Computed values

formula	symmetry	theory	remark	highest phonon wavenumber at q = 0 (without LO–TO splitting) [cm^-1]
Br2 F1 Na1	P4/mmm	PET-MAD-S 1.6 (machine-learned potential)	without LO-TO splitting	292
In1 P2 Y1	P4/mmm	SevenNet-l3i5 (machine-learned potential)	without LO-TO splitting	271